Formula  Symmetry  Theory  Magnetic moment per atom [μB per atom]
AlInCu$_{2}$S$_{4}$  I$\bar{4}$  r2SCANh  0.00